Formula; Space group; System; Functional; Remark; Result
Ni₂Al; P-62m; -; hybrid DFT (HSE06); doubtful: it includes the strain energy of another functional's geometry; formation energy per atom -0.40 eV atom⁻¹
BeMg₃Te₄; Cm; -; DFT (PBEsol); -; low-frequency dielectric constant 8.5
D022 VAl₃; -; uniaxial ε_[100] = +1.6%, ε_⊥ = 0; TM; -; "density of states within about 0.2 eV of the Fermi energy 0.239 states/eV per atom; mean Fermi velocity ⟨v_F⟩ 1.990 10⁵ m/s; strain energy per atom 2.826 meV atom⁻¹; tension-positive uniaxial stress 3.755 GPa"
GeTe2; I-42d; -; DFT (PBEsol); -; "ρ_calc 5.703 g cm⁻³; mean nearest-neighbor separation 2.613 Å; lattice parameter a 5.840 Å; unit-cell edge length c 11.19 Å; average Te-site bond length (2 nearest neighbors) 2.613 Å"
PdNiGe; P4/nmm; ε_biax = -1.5% in the (110) plane; hybrid DFT (HSE06); -; calculated VBM–CBM gap 0.00 eV
Bi₂InTe₃SeCl; Cm; -; DFT (r2SCAN); -; atomic volume 32.3 Å^3/atom
Cd4Bi6O13; Amm2; -; DFT (PBEsol); -; "softest optical mode frequency at q = 0 (negative if unstable) 46.09 cm-1; direction-averaged optical dielectric constant 6.494; zero-frequency electronic refractive index (directional average) 2.548"
PdAuAgIn; I-4m2; -; PET-OMat-S (machine-learned potential); -; formation energy per atom -0.27 eV atom⁻¹
Ca4S3Se; Pm-3m; -; DFT (PBEsol); -; calculated VBM–CBM gap 2.08 eV
Rb₄PbP₂; R-3m; -; MACE-MPA-0 (machine-learned potential); -; atomic volume 44.8 Å^3/atom
Sc₄RhIn; P4/mmm; -; DFT (r2SCAN); -; magnetic moment 0.42 μ_B/atom
BaAgP; Cmcm; -; TASK; -; calculated VBM–CBM gap 0.86 eV
AgCd₂BO₄; I-42m; -; PET-OMat-S (machine-learned potential); -; "modulus of rigidity (Hill average) 26.40 GPa; polycrystalline Young's modulus (Hill) 73.66 GPa; single-crystal elastic constant C11 158.7 GPa; single-crystal elastic constant C12 100.8 GPa; single-crystal elastic constant C13 102.7 GPa; single-crystal elastic constant C33 129.1 GPa"
SrCaMgSe₃; C2/c; -; DFT (r2SCAN); doubtful: the cell and its end members may not have kept one structure; alloy formation enthalpy from the Immm parent compounds Ca₂MgSe₃ and Sr₂MgSe₃ 8.011 meV atom⁻¹
LiBa₂AgSb₂; P-6m2; -; DFT (PBEsol); -; θ_D^el 230.6 K
Y₂ZnSb₄; P-4m2; -; hybrid DFT (HSE06); -; atomic volume 26.2 Å^3/atom
In₄Al₂NSb₃As₂; Pm; -; hybrid DFT (HSE06); -; alloy formation enthalpy from the Pm parent compounds In₄Al₂NSb₅ and In₄Al₂NAs₅ 1.155 meV atom⁻¹
TiPdGe; Pnma; -; PET-OMAD-S (machine-learned potential); -; "modulus of rigidity (Hill average) 71.52 GPa; polycrystalline Young's modulus (Hill) 186.3 GPa; polycrystalline Poisson's ratio ν (Hill average) 0.303; longitudinal wave velocity of the polycrystalline aggregate 5.522 km s⁻¹; polycrystalline transverse sound velocity 2.938 km s⁻¹; θ_D^el 394.9 K"
BaSrAl₄O₈; P1; -; DFT (PBEsol); -; conduction-band effective mass 0.42 m_e
W7Ir; Pm-3; -; hybrid DFT (HSE06); doubtful; density of states within about 0.2 eV of the Fermi energy 0.713 states/eV per atom
Y₂H₂TeSe₃; Pm; -; rVV10; -; "modulus of rigidity (Hill average) 12.69 GPa; polycrystalline Young's modulus (Hill) 32.74 GPa; maximum phonon frequency at Γ (simulation cell) 2245 cm-1; alloy formation enthalpy from the P21/m parent compounds YHSe₂ and YHTe₂ 26.26 meV atom⁻¹; polycrystalline Poisson's ratio ν (Hill average) 0.290"
Ti₂TaVGe₂; P-4m2; -; vdW-DF3-opt2; -; atomic volume 15.8 Å^3/atom
Rh3Sb; I4/mmm; -; DFT (r2SCAN); -; "ab-plane ρ × λ 7.924 10⁻¹⁶ Ω m²; ρ_0λ along c 9.655 10⁻¹⁶ Ω m²"
Sc₄As₃S; Cmmm; -; PET-MAD-S 1.6 (machine-learned potential); -; formation energy per atom -1.75 eV atom⁻¹